[HSE06 on r²SCAN geometries] amorphous In-Ga mixed oxide with a molar In-to-Ga ratio of 2:1, H atom (of a hydroxyl; nearest O at 0.978 and 2.07 Å; its O has Ga at 1.95 Å (which has 4 O), In at 2.33 Å (6 O), In at 2.34 Å (6 O)) at an O vacancy holding two H (charge +2; as one H on metal and a hydroxyl; the missing O was bonded to 4 In; nearest metals In at 2.1 Å, In at 2.2 Å, In at 2.5 Å, In at 2.6 Å and Ga at 3.6 Å) (remark: such values missed their lab check, which had only other elements; a learned potential made the glass): ²H QCC (C_Q) = 0.263 MHz, asymmetry ηQ of the quadrupole coupling tensor = 0.06
[DFT (r2SCAN)] amorphous Ga-Zn mixed oxide with a molar Ga-to-Zn ratio of 2:1, H atom (neighbours Ga at 1.52 Å (which has 3 O); nearest O at 2.58 and 2.83 Å; H at 2.05 Å) at an O vacancy holding two H (charge 0; as two H on metals; the missing O was bonded to 3 Ga; nearest metals Ga at 1.8 Å, Ga at 2.1 Å, Ga at 2.2 Å, Zn at 3.4 Å and Ga at 3.5 Å) (remark: such values missed their lab check, which had only other elements; a learned potential made the glass): ²H QCC (C_Q) = 0.085 MHz, asymmetry ηQ of the quadrupole coupling tensor = 0.04
[LAK on r²SCAN geometries] amorphous In2O3, H atom (of a hydroxyl; nearest O at 0.983 and 1.76 Å; its O has In at 2.34 Å (which has 6 O), In at 2.37 Å (6 O), In at 2.38 Å (5 O), In at 2.48 Å (6 O)) at interstitial H (charge -1; as a hydroxyl; nearest metals In at 2.4 Å, In at 2.6 Å, In at 2.6 Å, In at 2.9 Å and In at 2.9 Å) (remark: such values missed their lab check, which had only other elements; a learned potential made the glass; it may ionize in a larger cell; metals trap two of the electrons, and in HSE06 such forms are almost never as stable as charge +1; includes a lasting rearrangement of the glass): ²H QCC (C_Q) = 0.232 MHz, asymmetry ηQ of the quadrupole coupling tensor = 0.01
[LAK on r²SCAN geometries] a-InGaZnO (In:Ga:Zn = 2:3:1), H atom (neighbours Ga at 1.62 Å (which has 3 O), In at 2.08 Å (5 O); nearest O at 2.61 and 2.65 Å) at an O vacancy with one H 3.4 Å away (charge -1; as H on metal; the missing O was bonded to 2 In, 1 Ga and 1 Zn; the metals nearest to the vacant site are In at 1.5 Å, In at 1.8 Å, In at 2.6 Å, In at 2.8 Å and Ga at 3.4 Å) (remark: such values missed their lab check, which had only other elements; a learned potential made the glass; metals trap two of the electrons, and in HSE06 such forms are almost never as stable as charge +1): ²H QCC (C_Q) = 0.081 MHz, asymmetry ηQ of the quadrupole coupling tensor = 0.10
[LAK on r²SCAN geometries] a-InGaZnO (In:Ga:Zn = 1:1:4), H atom (neighbours Zn at 1.68 Å (which has 4 O), In at 1.89 Å (4 O); nearest O at 2.62 and 2.65 Å) at an O vacancy holding two H (charge 0; as two H on metals; the missing O was bonded to 2 In and 2 Zn; nearest metals In at 2.0 Å, Zn at 2.1 Å, Zn at 2.2 Å, In at 2.9 Å and Ga at 3.1 Å) (remark: such values missed their lab check, which had only other elements; a learned potential made the glass): ²H QCC (C_Q) = 0.063 MHz, asymmetry ηQ of the quadrupole coupling tensor = 0.40
[DFT (r2SCAN)] amorphous In-Zn mixed oxide with a molar In-to-Zn ratio of 1:2, H atom (of a hydroxyl; nearest O at 0.973 and 1.93 Å; its O has In at 2.22 Å (which has 6 O), In at 2.26 Å (6 O), Zn at 2.29 Å (5 O)) at interstitial H (charge +1; as a hydroxyl; nearest metals Zn at 2.3 Å, Zn at 2.5 Å, In at 2.7 Å, In at 2.7 Å and In at 2.7 Å) (remark: such values missed their lab check, which had only other elements; a learned potential made the glass): ²H QCC (C_Q) = 0.270 MHz, asymmetry ηQ of the quadrupole coupling tensor = 0.07
[LAK on r²SCAN geometries] a-InGaZnO (In:Ga:Zn = 2:1:2), H atom (neighbours Zn at 1.65 Å (which has 3 O), Ga at 2.03 Å (4 O), Zn at 2.05 Å (4 O); nearest O at 2.44 and 2.71 Å) at interstitial H (charge -1; as H on metal; nearest metals Zn at 1.7 Å, Ga at 2.0 Å, Zn at 2.0 Å, Ga at 3.1 Å and Zn at 3.2 Å) (remark: such values missed their lab check, which had only other elements; a learned potential made the glass; usually not the lowest form at this charge): ²H QCC (C_Q) = 0.055 MHz, asymmetry ηQ of the quadrupole coupling tensor = 0.32